DFT results

| crystal | space group | system | functional | remark | result | measured |
|---|---|---|---|---|---|---|
| stannite Cu2ZnGeS4 | I-42m | - | PET-OMat-S (machine-learned potential) | - | volume per atom 19.0 Å³ per atom | - |
| Cd2SeTe | P3m1 | uniaxially strained by -2% along [1-100] | bond-order (force field) | - | energy relative to the unstrained structure 1.470 meV per atom; σ_uniaxial (tensile > 0) -0.845 GPa | - |
| Cd3S2Se | Cm | ε_biax = -0.75% in the (100) plane | Stillinger-Weber (force field) | - | volume per atom 25.5 Å³ per atom | - |
| NbTaO5 | Pmn21 | - | DFT-r2SCAN | - | a 3.835 Å; b-axis length 3.918 Å; lattice constant c 12.98 Å; D_calc 6.025 g cm⁻³; mean nearest-neighbour distance 1.877 Å; d_min(O–first shell) 1.790 Å | - |
| CdCaCl4 | - | two-dimensional crystal | HSE06@PBE | - | calculated band gap 5.38 eV | - |
| Sn2Si3CGe4 | R3m | ε_biax = -1.5% in the (0001) plane | DFT-PBE | - | (0001) out-of-plane strain 0.697 % | - |
| L12 Ni3Cu | - | at 6 gigapascals | EAM (force field) | - | volume per atom 10.8 Å³ per atom | - |
| antifluorite Mg2Si | - | - | DFT-r2SCAN | - | bulk modulus B_0 58 GPa | bulk modulus = 57 GPa |
| Li3As | Pm-3m | - | DFT-PBEsol | - | transverse wave speed c_T in a polycrystalline solid 2.651 km/s; θ_D from elastic constants 354.9 K | - |
| Ni3PtSi4 | Pm | - | DFT-PBEsol | - | a 5.230 Å; b-axis length 3.409 Å; lattice constant c 11.33 Å; D_calc 7.949 g cm⁻³; mean nearest-neighbour distance 2.305 Å; conventional-cell β 90.11 ° | - |
| eta-Co2Mo4C | - | - | DFT-PBE | - | a 11.27 Å | - |
| ZrGeSi4N8 | R3m | - | DFT (LDA) | - | D_calc 4.926 g cm⁻³; mean nearest-neighbour distance 1.853 Å; a 5.667 Å; lattice constant c 14.12 Å; mean bond length between the Zr site and its 6 nearest neighbours 2.089 Å | - |
| PtTe2 | - | two-dimensional crystal | DFT-PBE | - | lowest zone-center optical phonon frequency (negative if imaginary) 126.1 cm-1 | - |
| Ge2Bi2Se2Te3 | Cm | - | optB88-vdW | doubtful: the gap is so narrow that the bands may be inverted | conduction-band effective mass 0.16 m_0 | - |
| Co2LiNaO4 | P2/m | - | DFT-PBE | - | a 5.018 Å; b-axis length 2.893 Å; lattice constant c 5.244 Å; D_calc 4.876 g cm⁻³; mean nearest-neighbour distance 2.008 Å; conventional-cell β 108.7 ° | - |
| NbTa2Hf2C5 | R-3m | ε_biax = -1% in the (0001) plane | SevenNet-l3i5 (machine-learned potential) | - | energy relative to the unstrained structure 3.665 meV per atom; average in-plane normal stress (+ tensile, − compressive) -5.032 GPa | - |
| In2GeSiO7 | Cm | +1.5% biaxial strain in (100), no Poisson relaxation | DFT-PBE | - | energy relative to the unstrained structure 5.203 meV per atom; average in-plane normal stress (+ tensile, − compressive) 4.191 GPa | - |
| AlSb | F-43m | - | DFT-PBE | - | calculated band gap 1.25 eV | band gap = 1.63 eV (300 K, bulk) |
| Co2Si | P63/mmc | at 3 gigapascals | DFT-r2SCAN | - | electronic density of states near the Fermi level (within about 0.2 eV) 0.770 states/eV per atom | - |
| SnSi7 | P-43m | - | DFT-r2SCAN | - | calculated min. direct gap 0.408 eV | - |
| Sc2LaS4I | P4/mmm | uniaxially strained by -3% along [100] | DFT-PBEsol | doubtful | orientationally averaged electronic relative permittivity ε_r,∞ 6.353; direction-averaged n(0) 2.521 | - |
| Ti3Zr2N5 | C2/m | - | DFT-r2SCAN | - | volume per atom 10.6 Å³ per atom | - |
| LuLiK2Cl6 | R-3m | - | MACE-MPA-0 (machine-learned potential) | - | heat of formation -2.19 eV per atom | - |
| TaSi5C6 | P3m1 | -1.6% biaxial strain in the (11-20) plane | PET-OMat-S (machine-learned potential) | - | volume per atom 10.8 Å³ per atom | - |